DFT results

Formula & Case & Theory & Shortest N-Cu bond length between adsorbate and surface [Å] \\
\hline
HNiPr$_{2}$ adsorbed on the clean Cu(111) surface & undissociated, 1.14 molecules/nm² & rev-vdW-DF2 & 2.24 \\